Crystal	System	Method	Remark	Result
pair of neutral F and S atoms in vacuum	lowest unrestricted SCF solution located	scalar-relativistic r2SCAN	-	twice the total spin projection (2S_z) at 0.35 Å 1; twice the total spin projection (2S_z) at 0.4 Å 1; twice the total spin projection (2S_z) at 0.45 Å 1; twice the total spin projection (2S_z) at 0.5 Å 1; twice the total spin projection (2S_z) at 0.6 Å 1; twice the total spin projection (2S_z) at 0.7 Å 1
pair of neutral Ge and Pb atoms in vacuum	lowest unrestricted SCF solution located	scalar-relativistic LDA	unlike r2SCAN's	twice the total spin projection (2S_z) at 0.4 Å 2; twice the total spin projection (2S_z) at 0.45 Å 2; twice the total spin projection (2S_z) at 2 Å 0.00